{"compound": "Ir2Na2PtS6", "space_group": "C2/m", "method": "r2SCAN meta-GGA", "average QTAIM charge of Na [e]": 0.87, "average QTAIM charge of Pt [e]": 0.51, "average QTAIM charge of Ir [e]": 0.60, "average QTAIM charge of S [e]": -0.58}
{"compound": "BiLa12Ni5", "space_group": "Immm", "method": "r2SCAN meta-GGA", "average QTAIM charge of La [e]": 0.79, "average QTAIM charge of Ni [e]": -1.54, "average QTAIM charge of Bi [e]": -1.76}